{"formula": "amorphous HfO₂ film surface with an areal OH density of 6.7/nm²", "case": "reaction Ru(tmm)(CO)3 → Ru(tmm)(CO)2* + CO (Ru(tmm)(CO)3 = tricarbonyl(trimethylenemethane)ruthenium) at a full inhibitor layer of (dimethylamino)trimethylsilane (bound by SiMe3(NMe2) + H* → SiC3H9* + C2H7N; 2.5 per nm²), 1.19 nm² supercell", "xc": "ωB97M-V//r²SCAN+rVV10", "remark": "not checked against measurements; one patch of a glass that a learned potential made", "reaction energy (from the separated reactants to the adsorbed products) [eV]": 1.26}
{"formula": "gaseous Mo(CH2CHCH2)Cp(CO)", "xc": "r²SCAN-D4//ωB97X-D3(BJ)", "energy of the triplet relative to the singlet [kJ/mol]": 9.8}
{"formula": "3R-InSe", "case": "C at the Se position, lattice site of multiplicity 3 and Wyckoff letter a, bonded to 3 In, bond lengths averaging 2.65 Å", "xc": "DD-RSH-CAM", "transition level above valence band (0/-1) [eV]": 0.36, "transition level below conduction band (0/-1) [eV]": 1.09}
{"formula": "vacancy-compensated Sc-doped Pca2₁ ZrO₂, Sc on 6.25% of cation sites and vacancies on 1.56% of O sites", "case": "lattice-matched to the polar phase's (111) plane under +3% biaxial strain, own minimum-energy orientation, cation disorder from a single Zr₃₀Sc₂O₆₃ SQS", "xc": "HSE06 on r²SCAN+rVV10 geometries", "remark": "not checked against measurements; the polar phase is strongly distorted; the best-oriented polar phase is strongly distorted", "highest filled level relative to the polar Pca21 film's (aligned at the anions) [eV]": 0.00, "lowest empty level relative to the polar Pca21 film's (aligned at the anions) [eV]": 0.00}